First-principles data

Sc2In3AlN6 (space group P3m1), +3.6% biaxial strain in the (0001) plane, other dimensions held by PET-MAD-S 1.6 (machine-learned potential) -> energy relative to the unstrained structure 43.61 meV per atom, mean in-plane stress (negative in compression) 15.67 GPa
alpha-Sn (space group Fd-3m), +3% shear strain between [001] and [110] by MACE-MPA-0 (machine-learned potential) -> energy relative to the unstrained structure 1.211 meV per atom, shear stress σ_s 0.359 GPa
Ag5Cu3 (space group Amm2), -1.6% uniaxial strain along [010] by r²SCAN (remark: doubtful) -> energy relative to the unstrained structure 1.331 meV per atom
CsNaOsO4 (space group I-4), +1% uniaxial strain along [001] by GGA-PBEsol -> energy relative to the unstrained structure 0.053 meV per atom, uniaxial stress (tension positive) 0.166 GPa
Ag2GeTe3 (space group Cmc21), -4.5% biaxial strain in the (100) plane by CHGNet 0.3.0 (machine-learned potential) (remark: doubtful: it relaxed to a cell whose proportions differ from the given one's by over 8%) -> energy relative to the unstrained structure 4.156 meV per atom, mean in-plane stress (negative in compression) -0.354 GPa
KO (space group Cmce), +1.5% uniaxial strain along [100], other dimensions held by PET-MAD-S 1.6+D3(BJ) (machine-learned potential) -> energy relative to the unstrained structure 0.965 meV per atom, uniaxial stress (tension positive) 1.109 GPa
β-quartz silica, +1.6% uniaxial deformation along [0001] by PET-OMat-S+D3(BJ) (machine-learned potential) -> energy relative to the unstrained structure 1.173 meV per atom, uniaxial stress (tension positive) 1.682 GPa
Ge2Bi2S5 (space group #164), +1.2% (0001) biaxial strain by DFT-LDA -> energy relative to the unstrained structure 2.084 meV per atom, mean in-plane stress (negative in compression) 1.336 GPa
AuIn2 (space group #62), +1% (010) biaxial strain by PET-MAD-S 1.6 (machine-learned potential) -> energy relative to the unstrained structure 0.976 meV per atom, mean in-plane stress (negative in compression) 0.682 GPa
alpha-molybdenum trioxide, +1.6% (100) biaxial strain, out-of-plane dimension fixed by rev-vdW-DF2 -> energy relative to the unstrained structure 4.295 meV per atom, mean in-plane stress (negative in compression) 3.665 GPa
C2N2S (space group #61), +1% (100) biaxial strain by rVV10 -> energy relative to the unstrained structure 0.244 meV per atom, mean in-plane stress (negative in compression) 0.224 GPa
ordered GaP0.25As0.25Sb0.5 (space group #8), [001], [010] shear strain component = +2.25% by r²SCAN -> energy relative to the unstrained structure 1.656 meV per atom, shear stress σ_s 0.949 GPa
TiAl3-type Pd3In (space group I4/mmm), -1% biaxial strain in the (001) plane by PET-OMat-S (machine-learned potential) -> energy relative to the unstrained structure 1.046 meV per atom, mean in-plane stress (negative in compression) -0.997 GPa
TaNb2Ni2Al7 (space group Cm), -1.5% uniaxial strain along [010] by PET-OMat-S (machine-learned potential) -> energy relative to the unstrained structure 2.888 meV per atom, uniaxial stress (tension positive) -4.192 GPa
CaCoNiGe2 (space group #119), -3% (001) biaxial strain by PET-OMat-S (machine-learned potential) -> energy relative to the unstrained structure 8.763 meV per atom, mean in-plane stress (negative in compression) -3.039 GPa
KIn2TiCl6 (space group #146), -2% uniaxial deformation along [1-100] by PET-OMat-S (machine-learned potential) -> energy relative to the unstrained structure 0.206 meV per atom, uniaxial stress (tension positive) -0.116 GPa
CN6O (space group Pnma), +1.5% biaxial strain in the (001) plane by r2SCAN+D3(BJ) (remark: doubtful: the pseudopotential, basis or grid may have caused an error) -> energy relative to the unstrained structure -0.241 meV per atom, mean in-plane stress (negative in compression) 0.362 GPa
orthorhombic nickel germanide (space group #62), [010], [100] shear strain component = +0.75% by PET-OMAD-S (machine-learned potential) -> energy relative to the unstrained structure 0.244 meV per atom, shear stress σ_s 0.811 GPa
BaSr3O3 (space group #44), -1% (001) biaxial strain by GGA-PBEsol -> energy relative to the unstrained structure 0.655 meV per atom, mean in-plane stress (negative in compression) -0.352 GPa
A-type yttrium oxide (space group #164), -3% uniaxial deformation along [11-20] by PET-OMat-S+D3(BJ) (machine-learned potential) -> energy relative to the unstrained structure 2.588 meV per atom, uniaxial stress (tension positive) -1.963 GPa
HfRh5 (space group Cmmm), +3% biaxial strain in the (100) plane, other dimensions held by r²SCAN (remark: doubtful) -> energy relative to the unstrained structure 40.47 meV per atom
Ba2HfOS3 (space group #71), -1% (001) biaxial strain by SevenNet-0 (machine-learned potential) -> energy relative to the unstrained structure 2.825 meV per atom, mean in-plane stress (negative in compression) -1.901 GPa
TiWRu3Co3 (space group P-4m2), +2% biaxial strain in the (100) plane, other dimensions held by MACE-MPA-0 (machine-learned potential) -> energy relative to the unstrained structure 17.39 meV per atom, mean in-plane stress (negative in compression) 10.20 GPa
TaRhCoZn (space group #216), +3.6% (110) biaxial strain by PET-OMat-S (machine-learned potential) -> energy relative to the unstrained structure 29.89 meV per atom, mean in-plane stress (negative in compression) 8.546 GPa
InSH (space group #6), -2% uniaxial deformation along [001] by PET-MAD-S 1.6+D3(BJ) (machine-learned potential) (remark: doubtful) -> energy relative to the unstrained structure 1.685 meV per atom, uniaxial stress (tension positive) -1.210 GPa
high-temperature La2WO6, -2.25% (001) biaxial strain, out-of-plane dimension fixed by r²SCAN -> energy relative to the unstrained structure 14.96 meV per atom, mean in-plane stress (negative in compression) -7.364 GPa
Pb7SnSe8 (space group #225), -1% (001) biaxial strain by r2SCAN-L -> energy relative to the unstrained structure 2.617 meV per atom, mean in-plane stress (negative in compression) -1.437 GPa
B2 IrAl, +0.75% (111) biaxial strain by optB88-vdW -> energy relative to the unstrained structure 1.993 meV per atom, mean in-plane stress (negative in compression) 2.781 GPa
CsCuAs (space group C2/m), -1.5% biaxial strain in the (100) plane, other dimensions held by GGA-PBEsol (remark: doubtful: the k-mesh, or the interpolation on it, may be too coarse) -> energy relative to the unstrained structure 2.972 meV per atom, mean in-plane stress (negative in compression) -1.017 GPa
ilmenite-type ZnGeO3 (space group R-3), +2.25% shear strain between [0001] and [1-100] by r²SCAN -> energy relative to the unstrained structure 0.482 meV per atom, shear stress σ_s 0.712 GPa
PbGe3SSe3 (space group #8), -2.25% strain along [010], no Poisson relaxation by r²SCAN -> energy relative to the unstrained structure 3.565 meV per atom, uniaxial stress (tension positive) -2.100 GPa
CaAl2Te4 (space group I422), +1% biaxial strain in the (110) plane by GGA-PBEsol -> energy relative to the unstrained structure 1.233 meV per atom, mean in-plane stress (negative in compression) 0.714 GPa